- tetragonal Al5IrFe4 (P4/mmm), -1.6% biaxial strain in the (001) plane: GGA-PBEsol strain perpendicular to the (001) plane 1.579 %
- Pt7In3 (C2/m), -1.6% uniaxial strain along [010]: GGA-PBEsol V/N 16.2 Å³/atom
- orthorhombic Ag2MgGeSe4 (Fmm2): sX-LDA theoretical energy band gap 1.00 eV
- tetragonal Pd4Sr2Si3 (I-4m2): PET-OMat-S (machine-learned potential) elastic stiffness coefficient c44 29.19 GPa, ν (Hill average) 0.348, longitudinal acoustic velocity (polycrystalline average) 4.351 km/s, polycrystalline transverse sound velocity 2.102 km/s, Debye characteristic temperature from elastic data 257.6 K
- tetragonal In3K2 (I4/mmm): HLE16 (remark: doubtful: the gap is so narrow that the bands may be crossed or inverted) theoretical energy band gap 0.03 eV
- monoclinic Ga2CaSr2As4 (C2/m), -3.6% biaxial strain in the (001) plane: r²SCAN distance from Ca to its farthest first-shell neighbor 3.252 angstrom, strain perpendicular to the (001) plane 2.079 %
- KGaGeO4 (I-4): MACE-MPA-0 (machine-learned potential) (remark: without LO-TO splitting) highest-frequency Γ mode without LO–TO splitting 813 cm^-1
- tetragonal ScCuBe2Te4 (I-42m), on the lattice of Be2CuGaTe4: LDA reciprocal of the direction-averaged inverse hole effective mass 0.704 m_e